Computed values

Zr₄C₂SbP (space group P6̄m2) by r2SCAN+rVV10 -> ΔHf -1.13 eV/atom
Ga3B2NSb4 (space group R3m) by PET-MAD-S 1.6 (machine-learned potential) -> ΔHf 0.23 eV/atom